Computed values

Calculations on a neutral Si atom interacting with a neutral Y atom in vacuum (lowest electronic state found, relative to the separate atoms) with scalar-relativistic ωB97M-V (remark: not checked against measurements) yield an interaction energy at a separation of 1.1 Å of 74.99 eV, an interaction energy at a separation of 1.2 Å of 49.22 eV, an interaction energy at a separation of 1.3 Å of 31.83 eV, an interaction energy at a separation of 1.4 Å of 20.49 eV, an interaction energy at a separation of 1.5 Å of 13.07 eV and an interaction energy at a separation of 1.6 Å of 8.161 eV.

Calculations on outward diffusion of N at the Ru(0001) surface (1.7 N atoms/nm², from its most stable site up to 2.15 Å deep to that on the surface) with rev-vdW-DF2 yield an overall barrier height excluding zero-point energy of 0.53 eV, a zero-point energy (ZPE) contribution to the activation barrier of -0.04 eV and a ν_0(300 °C) of 9.4e+12 s⁻¹.

Calculations on an O atom (bonded to 4 In at 2.08 to 2.56 Å) in a-InGaZnO4 at a low density of 4.75 g/cm³ (defect-free, quenched sample 1) with HSE06 on r2SCAN geometries (remark: such values missed their lab check; a learned potential made the glass) yield a ¹⁷O quadrupolar coupling constant C_Q of 2.35 MHz.

With PBEsol, we obtain for the band of the Ga-H stretch of GaH bonded to three N (one mode per cell) at the reacting site after the step H2(g) → H* + H* (at an adatom and the nearest rest atom (bare Ga and bare Ga)) on clean GaN(0001)-2×2 with Ga adatoms (1.0 nm² cell) (remark: not checked against measurements; the product may have lower forms) a per-cell infrared absorption intensity for light polarized normal to the surface of 11 km/mol.

With r2SCAN ΔSCF on r2SCAN+rVV10 geometries, we obtain for a C atom (in a molecule with no bond to the surface; bonded to 3 H and Hf) of intact adsorbed Hf(MeCp)2Me(OMe) on amorphous SiO2 with 4.1 Si-CH3 groups/nm² (coverage 0.69 per nm²) (remark: not checked against measurements; one small patch, and a learned potential made the glass) a core-level C 1s binding-energy shift (relative to C bonded to 3 H and Hf in gaseous Hf(MeCp)2Me(OMe)) of -0.71 eV, an initial-state part of the C 1s shift (relative to C bonded to 3 H and Hf in gaseous Hf(MeCp)2Me(OMe)) of -0.20 eV and a final-state (screening) part of the C 1s shift (relative to C bonded to 3 H and Hf in gaseous Hf(MeCp)2Me(OMe)) of -0.51 eV.

With r2SCAN+rVV10, we obtain for Ir(acac)3 adsorbed on hydroxylated α-Al2O3(0001), with 15.3 bridging OH per nm² (coverage 0.73 per nm², intact) a min. nonbonded d(H···O), H in adsorbate, O in surface of 2.21 Å.

Calculations on the reaction Ga* + 3 F* + 3 Si(CH3)3(OCH3)(g) → Ga vacancy + Ga(OCH3)3(g) + 3 SiF(CH3)3(g) at a top Ga atom (originally bonded to 5 F) on (01-12) GaF3 at the fivefold site (2.01 nm² cell) with HSE06-D3(BJ)//r2SCAN+rVV10 (remark: r2SCAN+rVV10 missed its lab check on which materials etch) yield a total reaction energy per atom removed of 3.48 eV.

With transition-state theory on r2SCAN+rVV10, we obtain for RuO4 adsorbed on a full inhibitor layer of butanoic acid (bound by nPrCOOH → C4H7O2* + ½ H2; 6.1 per nm²) on bare Cu(111) (1.48 nm² cell, gas at 10 Pa) (remark: not checked against measurements; it binds more strongly between the inhibitors; the adsorbed precursor is ionized, so this holds only at about one per cell; with estimated vibrations) a log10(θ) at adsorption-desorption equilibrium for the intact molecule, 250 °C, reactions ignored of -4.8.

With r2SCAN on r2SCAN+rVV10 geometries, we obtain for a surface Mo atom (bonded to 10 Mo, and to P of the adsorbate; level with the adsorbate-free surface's top heavy atom; one of 2 alike) beside reacted PCl3 (split into P (on Mo) and 3 × Cl (on Mo)) on bare Mo(110) (coverage 0.89 per nm²) (remark: other products may be lower) a Mo Bader charge (ground state) of 0.15 e, a Q_Bader of Mo (final state, incl. core-hole charge) of -0.33 e and a range of initial-state Mo 3d5/2 core-level shifts among like atoms (max − min) of 0.14 eV.

With r2SCAN, we obtain for cleavage on the (0001) plane of WC in P-6m2 (WC-type structure, cut between atomic planes 1.42 Å apart, with C outermost on one side and W on the other) a traction at a rigid opening displacement of 0.15 Å of 52.8 GPa, a traction at a rigid opening displacement of 0.3 Å of 83.0 GPa, a traction at a rigid opening displacement of 0.45 Å of 96.6 GPa, a traction at a rigid opening displacement of 0.55 Å of 98.8 GPa, a traction at a rigid opening displacement of 0.6 Å of 98.2 GPa and a traction at a rigid opening displacement of 0.8 Å of 88.7 GPa.

With LAK on r2SCAN geometries, we obtain for a Zn atom (bonded to 4 O at 1.94 to 2.03 Å) in amorphous Ga-Zn mixed oxide with a molar Ga-to-Zn ratio of 1:5 (defect-free, quenched sample 1) (remark: such values missed their lab check; a learned potential made the glass) a C_Q (e²qQ/h) of ⁶⁷Zn of -21.4 MHz.

With transition-state theory on r2SCAN+rVV10, we obtain for the reaction butanal → C4H7O* + H* (by C-H scission, with the H going to the surface's N) on clean (100) surface of TiN (1.16 nm² cell, gas at 10 Pa) (remark: this method missed its lab check on sticking probabilities; the path was followed in a higher electronic state; the product can fall back, so it assumes a further step that takes 1 s; with estimated vibrations) a base-10 logarithm of the per-site net rate in s⁻¹ at 150 °C, assuming no competing reactions of -8.3, a base-10 logarithm of the per-site net rate in s⁻¹ at 250 °C, assuming no competing reactions of -6.8, a base-10 logarithm of the per-site net rate in s⁻¹ at 350 °C, assuming no competing reactions of -7.4 and a base-10 logarithm of the per-site net rate in s⁻¹ at 450 °C, assuming no competing reactions of -8.2.

With RPBE//rev-vdW-DF2, we obtain for dissociation of adsorbed Si3H8 into SiH3SiH2SiH2* and H* on Si-terminated NbSi2(10-12) (remark: it probably has a faster way to split) a forward barrier E_a,fwd, referenced to the adsorbed reactant of 0.04 eV and a transition-state energy relative to the gas-phase reactant of -0.12 eV.

With ωB97M-V//ωB97X-D3(BJ), we obtain for the gas-phase dissociation InMe2(nPr)⁺ → InMe(nPr)⁺ + CH3 (remark: not checked against measurements) an E_diss at 0 K of 0.83 eV.

With DD-PBE0 on HSE06 geometries, we obtain for the point defect Rh_i in silicon (charge 0, spin 1/2, about C2v symmetry, nucleus: Si with 4 Si at 2.34 to 2.39 Å and 1 Rh at 2.50 Å, 2.5 Å from the atom with the most spin, mean of 2 alike) (remark: sensitive to the k-mesh; the isotropic part lacks core polarization) a ²⁹Si isotropic hyperfine coupling constant of -7.19 MHz and a b(²⁹Si) (A∥ = a + 2b) of -7.80 MHz.

Calculations on the initial uptake of HfCl4 after the inhibitor trichloro(propyl)silane (100 Pa; a layer with a one-molecule gap in each cell wherever it stays) on clean Cu(111) vs. amorphous SiO2 with 4.1 OH/nm² (precursor at 10 Pa) with transition-state theory on optB88-vdW//r2SCAN+rVV10 (no better than guessing on published processes) (remark: r2SCAN+rVV10 missed its lab check on sticking probabilities; first steps on ideal surfaces, not a film's selectivity; one patch of a glass that a learned potential made; the limits are for a further step that takes 1 s or no time; the slab has a lower form; this approach missed its lab check on selectivity; uptake on Cu(111) is rough) yield a lower limit of the common logarithm of the Cu(111)-to-SiO2 uptake-rate ratio at 150 °C of -8.1, a lower limit of the common logarithm of the Cu(111)-to-SiO2 uptake-rate ratio at 250 °C of -9.6, a lower limit of the common logarithm of the Cu(111)-to-SiO2 uptake-rate ratio at 350 °C of -10.5, an upper limit of log10 of the uptake rate on Cu(111) over that on SiO2 at 150 °C of 0.0, an upper limit of log10 of the uptake rate on Cu(111) over that on SiO2 at 250 °C of 0.0 and an upper limit of log10 of the uptake rate on Cu(111) over that on SiO2 at 350 °C of 0.0.

With r2SCAN, we obtain for As on Si's site in 4H-SiC in P63mc (4H polytype, charge +1, on the Si site with 4 C at 1.88 to 1.89 Å, atom: C with 3 Si at 1.90 to 1.91 Å and 1 As at 1.92 Å, 1.9 Å from the defect) a net Bader charge on C in the ground state of -2.24 e and a Δq_Bader(C) relative to the pristine bulk of 0.49 e.

With harmonic transition-state theory on optB88-vdW//rev-vdW-DF2, we obtain for TaHCl4* + H* → TaCl4* + H2* on Al-terminated Al3Ta(110) (remark: the same calculation in rev-vdW-DF2 missed its lab check on barriers; a lower minimum lies just before the saddle) a log10 of the forward reaction rate per site in s⁻¹ at unit coverages and 200 °C of 2.8, a log10 of the forward reaction rate per site in s⁻¹ at unit coverages and 300 °C of 4.7 and a log10 of the forward reaction rate per site in s⁻¹ at unit coverages and 400 °C of 6.1.

With scalar-relativistic PBE0, we obtain for a neutral Hf atom interacting with a neutral Re atom in vacuum (lowest electronic state found, spin-unrestricted) (remark: unlike r2SCAN's) a number of spin-up minus spin-down electrons with the atoms 0.45 Å apart of 3 and a number of spin-up minus spin-down electrons with the atoms 0.5 Å apart of 3.

Calculations on a neutral Mg atom interacting with a neutral Hg atom in vacuum (lowest electronic state found, spin-unrestricted) with scalar-relativistic LDA (remark: unlike r2SCAN's) yield a number of spin-up minus spin-down electrons with the atoms 0.3 Å apart of 2, a number of spin-up minus spin-down electrons with the atoms 1.4 Å apart of 0.00 and a number of spin-up minus spin-down electrons with the atoms 1.5 Å apart of 0.00.

With ωB97X-D3(BJ), we obtain for the gas-phase silylation Ru(acac)2(CO)2 + SiH4 → Ru(SiH3)(acac)(CO)2 + Hacac (Hacac: acetylacetone (enol), acac: acetylacetonate) a r(Ru–Si) for the bond formed in the first product of 2.30 Å, a Mayer bond order of the first product's new ruthenium–silicon bond of 1.08, a Hirshfeld charge q(Ru) in the first product of 0.31 e, an interatomic distance R(H-O) of the newly created bond in the second product of 1.01 Å and a MBO(H–O) for the new bond in the second product of 0.86.

With r2SCAN ΔSCF on HSE06 geometries, we obtain for an O atom (bonded to 2 Si at 1.62 to 1.63 Å with an angle of 143°; 3.3 Å from the defect's centre; 1.0 Å into the amorphous SiO2 from the Si/SiO2 interface at the channel's lower face) at a Si dangling bond (backed by three Si) (charge +1; 1.0 Å into the Si from the Si/SiO2 interface at the channel's lower face) in a stack of Al-doped HfO2/SiO2 on Si(001) (remark: atoms' shifts narrowly missed their lab check; one small model of the interface; a final state kept from drawing electrons into an empty level) an O 1s binding energy shift with respect to the average peak position within the amorphous SiO2 on top of the channel without the defect of -0.67 eV.

Calculations on an O vacancy with added N near the interface of amorphous SiO2 on amorphous InGaZnO4 (model 2) (0.5 Å into the amorphous InGaZnO4 from interface 2) with HSE06 (remark: one site in one model) yield a net spin polarization N↑ − N↓ in charge state -1 of 0.00 μ_B, a length of the shortest bond formed by the N atom, with Si, charge state -1 of 1.725 Å and an IAO charge of the N atom, charge state -1 of -1.17 e.

With DD-PBE0 on HSE06 geometries, we obtain for interstitial O in monoclinic HfO2 in P21/c (charge +1, spin 1/2, about C1 symmetry, nucleus: Hf with 7 O at 2.04 to 2.29 Å, 3.58 Å from the atom with the most spin) an integrated spin magnetization in the atom's Voronoi volume of -0.003 electrons.

With ωB97M-V/SMD//B3LYP-D4 with 12 explicit outer waters, we obtain for the aqueous equilibrium [CeCl(H2O)7]³⁺ ⇌ [CeCl(OH)(H2O)6]²⁺ + H⁺ (remark: this method missed its lab check; the method's mean absolute error on like measurements is 1.6 log units) an acid dissociation exponent at 25 °C of 0.3 and a standard free energy of reaction (ΔG°_r, 25 °C) of 1.7 kJ/mol.

With scalar-relativistic LDA, we obtain for a neutral Ne atom interacting with a neutral Au atom in vacuum (lowest electronic state found, head-on collision, by centre-of-mass energy) (remark: not checked against measurements) a r_min(E = 1000 eV) of 0.528 Å and a r_min(E = 3000 eV) of 0.3609 Å.

With PBEsol on rescaled r2SCAN geometries, we obtain for N migration by the interstitial mechanism in TiSi2 in Fddd (remark: not checked against measurements) a classical energy barrier to three-dimensional migration (no ZPE) of 0.89 eV and a ZPE-corrected 3D migration barrier (ZPE from r2SCAN) of 0.85 eV.

With r2SCAN+rVV10, we obtain for an unsupported 8-cation-layer ZrO2 (112) slab cleaved from the tetragonal P42/nmc phase (indexed on a 3.6 × 3.6 × 5.2 Å cell, with 1 × (O added as a peroxide) on each face per 37 Å² cell) (remark: not checked against measurements) an interlayer separation Δz between cation planes 1 and 2 (plane 1 at the surface, two-face average) of 1.552 Å, an interlayer separation Δz between cation planes 2 and 3 (plane 1 at the surface, two-face average) of 1.933 Å, an interlayer separation Δz between cation planes 3 and 4 (plane 1 at the surface, two-face average) of 1.841 Å and an interlayer separation Δz between cation planes 4 and 5 (plane 1 at the surface, two-face average) of 1.770 Å.

Calculations on ruthenium aluminide in Pm-3m (in compression along [110], other stresses relaxed) with r2SCAN (remark: run without spin, though a magnetic state lies lower at the highest stress) yield a frequency of the softest non-translational phonon mode in a small supercell under 8% compressive strain (negative values denote imaginary modes) of 2.10 THz and a frequency of the softest non-translational phonon mode in a small supercell under 10% compressive strain (negative values denote imaginary modes) of 0.58 THz.

With r2SCAN on HSE06 geometries, we obtain for the point defect Cr_Ga in β-gallium(III) oxide in C2/m (charge 0, spin 3/2, on the Ga site with 6 O at a mean 2.00 Å, about Cs symmetry, nucleus: Ga with 6 O at 1.94 to 2.09 Å, 3.04 Å from the atom with the most spin, mean of 2 alike) (remark: the isotropic part lacks core polarization; in a test radical the isotropic part was over 25% off the all-electron value) a Fermi contact term for ⁶⁹Ga of 29.4 MHz and a ⁶⁹Ga anisotropic hyperfine parameter b (A∥ = a + 2b) of 0.92 MHz.

Calculations on perovskite SrTiO3 ((111) film at -0.5% biaxial strain, space group P-1, pseudocubic axes a ≤ b ≤ c) with r2SCAN+rVV10 (remark: not checked against measurements; its symmetry isn't settled) yield a cell parameter a of 3.884 Å, a unit-cell dimension b of 3.887 Å, a lattice constant c of 3.893 Å, a volume per formula unit of 58.77 Å^3, an average inter-octahedral bond angle at the shared anions of 173.3 deg and a max. cell-angle deviation from 90° of 0.4 deg.

With RPBE, we obtain for Sn on Al's site next to a vacancy of Al in Al in Fm-3m (in the lowest form on its migration path) (remark: the same calculation in PBEsol missed its lab check) a lowest eigenvalue of the elastic dipole tensor (positive for lattice expansion) of 1.6 eV, an intermediate principal elastic dipole component (sign convention: positive = expansive) of 3.7 eV and a largest principal value of the elastic dipole tensor (positive for lattice expansion) of 3.8 eV.